Computed values

Y5Sc3S8 (space group R-3m); DFT (r2SCAN); interband part of Im ε(ω) at a photon energy of 3 eV 1.2; interband part of Im ε(ω) at a photon energy of 5 eV 3.8